Computed values

| Crystal | Space group | Functional | Result |
|---|---|---|---|
| RbIF2 | R-3m, rhombohedral | r²SCAN | principal EFG component V_zz at the Rb site 6.81 ×10²¹ V/m²; rubidium electric field gradient (EFG) asymmetry parameter 0.00; size of the Rb NMR quadrupolar coupling C_Q 22.0 MHz; highest nuclear quadrupole resonance frequency of rubidium 11.0 MHz; principal EFG component V_zz at the I site 208 ×10²¹ V/m²; iodine electric field gradient (EFG) asymmetry parameter 0.00 |
| In4GaSn4 | P2/m | r²SCAN | principal EFG component V_zz at the In site -5.66 ×10²¹ V/m²; indium electric field gradient (EFG) asymmetry parameter 0.30; size of the In NMR quadrupolar coupling C_Q 106 MHz; highest nuclear quadrupole resonance frequency of indium 17.5 MHz; principal EFG component V_zz at the Ga site 2.94 ×10²¹ V/m²; gallium electric field gradient (EFG) asymmetry parameter 0.53 |
| Fe2TeO3Cl2 | P21/m, monoclinic | r²SCAN+U+rVV10 | principal EFG component V_zz at the Te site -44.1 ×10²¹ V/m²; tellurium electric field gradient (EFG) asymmetry parameter 0.11 |
| ZnNi4Ca | P-6m2, hexagonal | r²SCAN | principal EFG component V_zz at the Ca site 1.69 ×10²¹ V/m²; calcium electric field gradient (EFG) asymmetry parameter 0.00; size of the Ca NMR quadrupolar coupling C_Q 1.66 MHz; highest nuclear quadrupole resonance frequency of calcium 0.356 MHz; principal EFG component V_zz at the Zn site -8.21 ×10²¹ V/m²; zinc electric field gradient (EFG) asymmetry parameter 0.00 |
| Ti6CN3 | P21/m, monoclinic | r²SCAN | principal EFG component V_zz at the C site 1.31 ×10²¹ V/m²; carbon electric field gradient (EFG) asymmetry parameter 0.94 |
| LaAgK2Cl6 | P21/c, monoclinic | r²SCAN+rVV10 | principal EFG component V_zz at the K site -0.87 ×10²¹ V/m²; potassium electric field gradient (EFG) asymmetry parameter 0.51; size of the K NMR quadrupolar coupling C_Q 1.27 MHz; highest nuclear quadrupole resonance frequency of potassium 0.664 MHz; principal EFG component V_zz at the Ag site 1.60 ×10²¹ V/m²; silver electric field gradient (EFG) asymmetry parameter 0.68 |
| Rb3CuSe2 | R-3c | r²SCAN+rVV10 | principal EFG component V_zz at the Rb site 3.20 ×10²¹ V/m²; rubidium electric field gradient (EFG) asymmetry parameter 0.83; size of the Rb NMR quadrupolar coupling C_Q 10.3 MHz; highest nuclear quadrupole resonance frequency of rubidium 5.73 MHz; principal EFG component V_zz at the Cu site -9.54 ×10²¹ V/m²; copper electric field gradient (EFG) asymmetry parameter 0.00 |
| Sc4SiC2S | P-6m2, hexagonal | r²SCAN | principal EFG component V_zz at the Si site -11.1 ×10²¹ V/m²; silicon electric field gradient (EFG) asymmetry parameter 0.00; principal EFG component V_zz at the C site 0.39 ×10²¹ V/m²; carbon electric field gradient (EFG) asymmetry parameter 0.00; principal EFG component V_zz at the S site 2.62 ×10²¹ V/m²; sulfur electric field gradient (EFG) asymmetry parameter 0.00 |
| SnPdRh | Pnma, orthorhombic | r²SCAN | principal EFG component V_zz at the Sn site 10.8 ×10²¹ V/m²; tin electric field gradient (EFG) asymmetry parameter 0.25 |
| Rh6Ti3Hf | P21/m, monoclinic | r²SCAN | principal EFG component V_zz at the Hf site -5.60 ×10²¹ V/m²; hafnium electric field gradient (EFG) asymmetry parameter 0.01; size of the Hf NMR quadrupolar coupling C_Q 456 MHz; highest nuclear quadrupole resonance frequency of hafnium 97.8 MHz |
| PrRhGe3 | I4mm | r²SCAN | principal EFG component V_zz at the Rh site -3.44 ×10²¹ V/m²; rhodium electric field gradient (EFG) asymmetry parameter 0.00 |
| Ta4Ba3O12 | Im-3m, cubic | r²SCAN | principal EFG component V_zz at the Ba site 0.54 ×10²¹ V/m²; barium electric field gradient (EFG) asymmetry parameter 0.00; size of the Ba NMR quadrupolar coupling C_Q 3.11 MHz; highest nuclear quadrupole resonance frequency of barium 1.55 MHz; principal EFG component V_zz at the Ta site 7.01 ×10²¹ V/m²; tantalum electric field gradient (EFG) asymmetry parameter 0.00 |
| BeRb2Se2 | Ibam, orthorhombic | r²SCAN+rVV10 | principal EFG component V_zz at the Rb site -3.09 ×10²¹ V/m²; rubidium electric field gradient (EFG) asymmetry parameter 0.43; size of the Rb NMR quadrupolar coupling C_Q 9.96 MHz; highest nuclear quadrupole resonance frequency of rubidium 5.13 MHz; principal EFG component V_zz at the Be site -0.057 ×10²¹ V/m²; beryllium electric field gradient (EFG) asymmetry parameter 0.87 |
| InTi2HfC | P4/mmm, tetragonal | r²SCAN | principal EFG component V_zz at the C site 0.27 ×10²¹ V/m²; carbon electric field gradient (EFG) asymmetry parameter 0.05 |
| Rh2NiSr4C5 | C2/m, monoclinic | r²SCAN | principal EFG component V_zz at the Ni site -4.59 ×10²¹ V/m²; nickel electric field gradient (EFG) asymmetry parameter 0.64; size of the Ni NMR quadrupolar coupling C_Q 18.0 MHz; highest nuclear quadrupole resonance frequency of nickel 9.60 MHz; principal EFG component V_zz at the Rh site -19.7 ×10²¹ V/m²; rhodium electric field gradient (EFG) asymmetry parameter 0.47 |
| SnRh2LaP | P4/nmm, tetragonal | r²SCAN | principal EFG component V_zz at the P site -3.13 ×10²¹ V/m²; phosphorus electric field gradient (EFG) asymmetry parameter 0.00 |
| Sb(CH3)(N3)2 | P-1, triclinic | r²SCAN+rVV10 | principal EFG component V_zz at the Sb site -71.9 ×10²¹ V/m²; antimony electric field gradient (EFG) asymmetry parameter 0.20; size of the Sb NMR quadrupolar coupling C_Q 944 MHz; highest nuclear quadrupole resonance frequency of antimony 281 MHz; principal EFG component V_zz at the C site 0.87 ×10²¹ V/m²; carbon electric field gradient (EFG) asymmetry parameter 0.26 |
| CsBiVI6 | P312 | r²SCAN+U+rVV10 | principal EFG component V_zz at the Cs site -4.79 ×10²¹ V/m²; cesium electric field gradient (EFG) asymmetry parameter 0.00; size of the Cs NMR quadrupolar coupling C_Q 0.397 MHz; highest nuclear quadrupole resonance frequency of cesium 0.085 MHz; principal EFG component V_zz at the Bi site 1.60 ×10²¹ V/m²; bismuth electric field gradient (EFG) asymmetry parameter 0.00 |
| RhAuS2 | R-3m, rhombohedral | r²SCAN | principal EFG component V_zz at the Rh site 5.75 ×10²¹ V/m²; rhodium electric field gradient (EFG) asymmetry parameter 0.00; principal EFG component V_zz at the S site 3.26 ×10²¹ V/m²; sulfur electric field gradient (EFG) asymmetry parameter 0.00; size of the S NMR quadrupolar coupling C_Q 5.46 MHz; highest nuclear quadrupole resonance frequency of sulfur 2.73 MHz |
| Al4Pd2Li | R-3m, rhombohedral | r²SCAN | principal EFG component V_zz at the Li site 0.00 ×10²¹ V/m²; principal EFG component V_zz at the Pd site 1.17 ×10²¹ V/m²; palladium electric field gradient (EFG) asymmetry parameter 0.00; size of the Pd NMR quadrupolar coupling C_Q 18.7 MHz; highest nuclear quadrupole resonance frequency of palladium 5.62 MHz |
| CeBaCs2O4 | P2/m, monoclinic | r²SCAN | principal EFG component V_zz at the Ba site 24.1 ×10²¹ V/m²; barium electric field gradient (EFG) asymmetry parameter 0.96; size of the Ba NMR quadrupolar coupling C_Q 138 MHz; highest nuclear quadrupole resonance frequency of barium 78.6 MHz; principal EFG component V_zz at the Ce site 24.5 ×10²¹ V/m²; cerium electric field gradient (EFG) asymmetry parameter 0.43 |
| Sn2Ga3ZnY3 | P-62m, hexagonal | r²SCAN | principal EFG component V_zz at the Ga site -3.96 ×10²¹ V/m²; gallium electric field gradient (EFG) asymmetry parameter 0.93; size of the Ga NMR quadrupolar coupling C_Q 16.4 MHz; highest nuclear quadrupole resonance frequency of gallium 9.28 MHz; principal EFG component V_zz at the Sn site -15.8 ×10²¹ V/m²; tin electric field gradient (EFG) asymmetry parameter 0.00 |
| NaSr3Be3B3O9F4 | R3m, rhombohedral | r²SCAN | principal EFG component V_zz at the Na site -0.95 ×10²¹ V/m²; sodium electric field gradient (EFG) asymmetry parameter 0.00; size of the Na NMR quadrupolar coupling C_Q 2.38 MHz; highest nuclear quadrupole resonance frequency of sodium 1.19 MHz; principal EFG component V_zz at the Sr site -2.21 ×10²¹ V/m²; strontium electric field gradient (EFG) asymmetry parameter 0.61 |
| Y3Mg3CuSn2 | P-62m | r²SCAN | principal EFG component V_zz at the Cu site 0.61 ×10²¹ V/m²; copper electric field gradient (EFG) asymmetry parameter 0.00; size of the Cu NMR quadrupolar coupling C_Q 3.27 MHz; highest nuclear quadrupole resonance frequency of copper 1.63 MHz; principal EFG component V_zz at the Sn site -8.81 ×10²¹ V/m²; tin electric field gradient (EFG) asymmetry parameter 0.00 |